Task: estimate the r2SCAN+rVV10 with HSE06 band edges result for Pmc21 InGaN2(100) [wurtzite (11-20)] on P4/nmm LaSF(001).
Answer: valence band offset E<sub>v</sub>(InGaN<sub>2</sub>) − E<sub>v</sub>(LaSF) 0.40 eV and conduction band offset E<sub>c</sub>(InGaN<sub>2</sub>) − E<sub>c</sub>(LaSF) -0.36 eV

Q: What does r2SCAN+rVV10 with HSE06 band edges give for the cubic ZnSe<sub>2</sub>(100)/tetragonal CdZnTe<sub>2</sub>(001) [zincblende (100)] heterojunction?
A: The valence band offset E<sub>v</sub>(ZnSe<sub>2</sub>) − E<sub>v</sub>(CdZnTe<sub>2</sub>) is -0.24 eV and the conduction band offset E<sub>c</sub>(ZnSe<sub>2</sub>) − E<sub>c</sub>(CdZnTe<sub>2</sub>) is -0.12 eV.

Q: What does r2SCAN+rVV10 give for MAX-phase Zr<sub>2</sub>InN(0001)/rhombohedral Bi<sub>2</sub>Se<sub>3</sub>(0001)?
A: The shortest interfacial contact distance is 2.62 Å and the interface dipole is -0.53 eV.

Task: estimate the r2SCAN+rVV10 with HSE06 band edges result for ReO3-type UO<sub>3</sub>(100) with a hexagonal NbN(10-10) overlayer (remark: this method failed a lab check: a barrier's change between two metals on one substrate).
Answer: n-type barrier height 0.34 eV and p-type barrier height 2.00 eV

Q: What does r2SCAN with HSE06's opening give for amorphous SiO2/largely crystalline HfO2 with an oxide layer of 75% Sr and 25% Lu (remark: a learned potential made the glass)?
A: The calculated E<sub>g</sub>(slab) is 4.745 eV.

Q: What does HSE06 + spin-orbit coupling give for the In<sub>0.1875</sub>Al<sub>0.125</sub>Ga<sub>0.6875</sub>N/GaN interface on GaN(10−10) (remark: this method failed a lab check: barrier for holes)?
A: The valence band offset E<sub>v</sub>(In<sub>0.1875</sub>Al<sub>0.125</sub>Ga<sub>0.6875</sub>N) − E<sub>v</sub>(GaN) is 0.109 eV.

Q: What does r2SCAN with HSE06's opening give for the amorphous SiO<sub>2</sub>/largely crystalline HfO<sub>2</sub> stack with an Be–Mg oxide layer, 75% Be and 25% Mg (remark: a learned potential made the glass)?
A: The calculated E<sub>g</sub>(slab) is 4.920 eV.

Task: estimate the r²SCAN result for a film of Ni<sub>3</sub>In on a-Al<sub>2</sub>O<sub>3</sub> (remark: a learned potential made the glass).
Answer: work function Φ of the detached electrode 4.234 eV and unrelaxed W<sub>sep</sub> 0.713 J/m2

Q: What does dielectric-dependent PBE0 give for an a-Al<sub>0.8</sub>La<sub>0.2</sub>O<sub>1.09</sub>N<sub>0.27</sub>/4H-SiC stack (remark: a learned potential made the glass)?
A: The calculated electronic band gap of the insulating layer is 5.297 eV.

Task: estimate the r2SCAN+rVV10 result for LuHCl in bilayer form (remark: this method failed a lab check: normal stiffness).
Answer: normal stiffness per unit area 47.5 GPa/nm

Task: estimate the r2SCAN+rVV10 result for monoclinic Ni<sub>3</sub>Sn<sub>4</sub>(20-1)/hexagonal Yb<sub>3</sub>Si<sub>5</sub>(10-10).
Answer: interface separation energy 2.28 J/m2 and shortest interfacial contact distance 2.24 Å

Task: estimate the HSE06 + spin-orbit coupling result for the Si/Si<sub>0.75</sub>Ge<sub>0.25</sub> interface on Si<sub>0.25</sub>Ge<sub>0.75</sub>(110).
Answer: conduction band offset E<sub>c</sub>(Si<sub>0.75</sub>Ge<sub>0.25</sub>) − E<sub>c</sub>(Si) 0.139 eV, valence band offset E<sub>v</sub>(Si) − E<sub>v</sub>(Si<sub>0.75</sub>Ge<sub>0.25</sub>) -0.131 eV, calculated bandgap of Si 0.909 eV and calculated bandgap of Si<sub>0.75</sub>Ge<sub>0.25</sub> 0.917 eV
As measured, the interface of Si with Si0.75Ge0.25 has a conduction band offset of 20 meV (Si0.75Ge0.25's edge is the higher, film, SiGe compressively strained on unstrained Si, type II, heavily doped, uncertainty at least 60 meV, X-ray photoelectron spectroscopy). As measured, the interface of Si0.75Ge0.25 with Si has a valence band offset of 0.13 eV (Si0.75Ge0.25's edge is the higher).